Calculated properties

GaZr4PN2 (P-6m2), neutral Ga-on-N antisite (Ga_N), calculated in a cell of 32 atoms by HSE -> density of states within about 0.4 eV of the Fermi energy 0.227 states/eV per atom
Sc2PBi (P63/mmc), Sn substitutional on Bi (Sn_Bi), site fraction 1/8 by vdW-DF2 -> density of states within about 0.4 eV of the Fermi energy 0.544 states/eV per atom
Zn3AgBa2 (Fmmm), Au substitutional on Ag (Au_Ag), site fraction 1/4 by r²SCAN -> density of states within about 0.4 eV of the Fermi energy 0.691 states/eV per atom
ordered CdSn2Se0.5S2.5 (Amm2) by r2SCAN+rVV10 -> density of states within about 0.4 eV of the Fermi energy 0.067 states/eV per atom, ΔH_mix relative to CdSn2S3 (I4/mmm) and CdSn2Se3 (I4/mmm) 6.388 meV per atom
RuTi2 (P4/mmm), Ag substitutional on Ru (Ag_Ru), site fraction 1/8 by r²SCAN -> density of states within about 0.4 eV of the Fermi energy 0.840 states/eV per atom
CoFeTi2Sb2 (I-42d), neutral interstitial C atom (C_i), calculated in a cell of 24 atoms by GGA-PBEsol -> density of states within about 0.4 eV of the Fermi energy 0.395 states/eV per atom, total spin magnetic moment of the cell 0.000 μ_B, maximum spin magnetic moment on a single atom 0.000 μ_B
PdPt7 (Fm-3m), Au substitutional on Pt (Au_Pt) (next to 12 Pt), site fraction 1/28 by optB86b-vdW -> density of states within about 0.4 eV of the Fermi energy 1.542 states/eV per atom
PdTiMg (P4/nmm), neutral Ti vacancy defect (Vac_Ti), calculated in a cell of 54 atoms by MS0 -> density of states within about 0.4 eV of the Fermi energy 0.630 states/eV per atom